Simulation summary

I-42d AgInS2(103) on Cm ScAl3N4(010) [wurtzite (11-20)]
functional: r2SCAN+rVV10
work of separation W_sep: 1.16 J/m²
shortest film–substrate distance: 1.71 angstrom
interface dipole potential: 2.13 eV

orthorhombic HfGeTe4(010)/cubic AlAs(110) junction
functional: r2SCAN+rVV10 with HSE06 band edges
valence band offset of HfGeTe4 with respect to AlAs: 0.408 eV
conduction band offset of HfGeTe4 with respect to AlAs: -0.920 eV

orthorhombic MoO3(100) with a tetragonal Co2B(110) overlayer
functional: r2SCAN+rVV10
shortest film–substrate distance: 1.88 angstrom
interface dipole potential: -1.73 eV

tetragonal SnO2(110) with a marcasite-type OsSb2(101) overlayer
functional: r2SCAN+rVV10
work of separation W_sep: 1.49 J/m²
shortest film–substrate distance: 2.02 angstrom
interface dipole potential: -1.62 eV

orthorhombic Pd3Te2(021) with a fcc Pt(100) overlayer, lattice match 2
functional: r2SCAN+rVV10
work of separation W_sep: 2.93 J/m²
shortest film–substrate distance: 2.64 angstrom
contact potential difference V_CPD: 1.02 eV

rhombohedral Al2O3(0001) with a trigonal CaZn2P2(0001) overlayer
functional: r2SCAN+rVV10
work of separation W_sep: 1.13 J/m²
shortest film–substrate distance: 2.03 angstrom
interface dipole potential: 0.316 eV

monoclinic ZnV2O6(001) with a hexagonal Zr(10-10) overlayer
functional: r2SCAN+rVV10
remark: this method failed a lab check: work of separation
work of separation W_sep: 4.12 J/m²

rock-salt LaTe [Fm-3m]
functional: DFT-r2SCAN
magnetic moment: 0.00 Bohr magnetons per atom

film of fcc Pd(111) on α-Cr2O3(0001)
functional: r2SCAN+rVV10 with HSE06 band edges
remark: this method failed a lab check: a barrier's change between two metals on one substrate
Ec − EF at the interface: 2.33 eV
EF − Ev at the interface: 2.22 eV

β-PbF2(110) with a β-K2SO4(010) overlayer
functional: r2SCAN+rVV10
work of separation W_sep: 0.436 J/m²
shortest film–substrate distance: 2.57 angstrom
interface dipole potential: 0.293 eV

F-43m AgI(110) on F-43m GaAs(110)
functional: r2SCAN+rVV10
work of separation W_sep: 0.515 J/m²
shortest film–substrate distance: 2.51 angstrom
interface dipole potential: 0.448 eV

cubic Ar(100)/rock-salt LiF(100) junction
functional: r2SCAN+rVV10 with HSE06 band edges
valence band offset of Ar with respect to LiF: -1.54 eV
conduction band offset of Ar with respect to LiF: -2.98 eV

delafossite CuCrO2(1-102) with a cubic Fe(100) overlayer
functional: r2SCAN+rVV10
remark: this method failed a lab check: work of separation
work of separation W_sep: 2.08 J/m²

film of tetragonal YB4(100) on chalcopyrite CaGeN2(110)
functional: r2SCAN+rVV10 with HSE06 band edges
remark: this method failed a lab check: a barrier's change between two metals on one substrate
Ec − EF at the interface: 2.50 eV
EF − Ev at the interface: 1.51 eV

CdFe2Tm6 [#71]
functional: DFT-r2SCAN
density: 9.39 g cm⁻³
formation energy with respect to competing phases: 29 meV atom⁻¹
density of states at the Fermi level: 0.91 per eV per atom

R-3m SrNiF6(11-20) on P63/mmc MoSe2(0001)
functional: r2SCAN+rVV10 with HSE06 band edges
valence band offset of SrNiF6 with respect to MoSe2: -3.13 eV
conduction band offset of SrNiF6 with respect to MoSe2: -0.698 eV

tetragonal Cu2CdSiTe4(001) with a PbFCl-type LaSF(001) overlayer
functional: r2SCAN+rVV10
work of separation W_sep: 0.381 J/m²
shortest film–substrate distance: 2.28 angstrom
interface dipole potential: 0.238 eV

Zn0.125Cd0.875S0.25Se0.75/GaSb on GaSb(110)
functional: HSE06 with spin–orbit coupling
remark: this method failed a lab check: barrier for electrons
conduction band offset of GaSb with respect to Zn0.125Cd0.875S0.25Se0.75: 0.675 eV

cubic Ge(100) with an antifluorite K2Te(110) overlayer, lattice match 4
functional: r2SCAN+rVV10
work of separation W_sep: 0.686 J/m²
shortest film–substrate distance: 2.65 angstrom
interface dipole potential: -1.62 eV

TaTe4I bilayer
functional: r2SCAN+rVV10
remark: this method failed a lab check: work of separation
ideal work of separation: 0.281 J/m²

trirutile MgSb2O6(001) with a rock-salt TmN(100) overlayer, lattice match 2
functional: r2SCAN+rVV10
work of separation W_sep: 2.47 J/m²
shortest film–substrate distance: 2.17 angstrom
interface dipole potential: -2.71 eV

cubic CdS(110) with an orthorhombic PbBi2S4(001) overlayer
functional: r2SCAN+rVV10
work of separation W_sep: 0.584 J/m²
shortest film–substrate distance: 2.57 angstrom
interface dipole potential: -0.251 eV

trigonal SiO2(10-10)/hexagonal AlN(11-20) junction
functional: r2SCAN+rVV10 with HSE06 band edges
valence band offset of SiO2 with respect to AlN: -2.37 eV
conduction band offset of SiO2 with respect to AlN: -0.146 eV

AgNb/a-HfSiO4
functional: DFT-r2SCAN
remark: a learned potential made the glass; this method failed a lab check: effective work function on HfO₂
eWF: 4.04 eV

F-43m BAs(110) on Ia-3 Sc2O3(110)
functional: r2SCAN+rVV10 with HSE06 band edges
valence band offset of BAs with respect to Sc2O3: 4.29 eV
conduction band offset of BAs with respect to Sc2O3: 0.359 eV

single-layer GaS in contact with CoSi2(110)
functional: r2SCAN+rVV10 with HSE06 band edges
remark: this method failed a lab check: a barrier's change between two contacts, against spectra
Ec − EF at the interface: 0.690 eV
EF − Ev at the interface: 2.58 eV

ordered Hf0.75Zr0.25O2 [#3]
functional: DFT-r2SCAN
shear modulus G: 78 GPa
Young's modulus of elasticity: 205 GPa

rhombohedral CdCN2(01-12) with a hexagonal Ti(10-11) overlayer
functional: r2SCAN+rVV10
shortest film–substrate distance: 2.19 angstrom
interface dipole potential: 0.834 eV

a-AlDyO3 deposited on GaN
functional: r2SCAN with hybrid band edges
remark: a learned potential made the glass; 4f levels left out
valence band offset (hole barrier): 1.42 eV

cubic GaAs(111)B with a hexagonal MoS2(0001) overlayer, lattice match 2
functional: r2SCAN+rVV10
work of separation W_sep: 0.389 J/m²
shortest film–substrate distance: 2.45 angstrom
interface dipole potential: -0.254 eV

rhombohedral FeBO3(10-14)/orthorhombic Al2TiO5(010) junction
functional: r2SCAN+rVV10 with HSE06 band edges
valence band offset of FeBO3 with respect to Al2TiO5: 0.115 eV
conduction band offset of FeBO3 with respect to Al2TiO5: -0.874 eV

β-AlIn0.5Ga0.5O3–β-Al0.75In0.5Ga0.75O3 heterointerface (substrate: β-Ga2O3(−201))
functional: a dielectric-dependent hybrid with spin–orbit coupling
remark: this method failed a lab check: barrier for holes
valence band offset of β-AlIn0.5Ga0.5O3 with respect to β-Al0.75In0.5Ga0.75O3: -0.0670 eV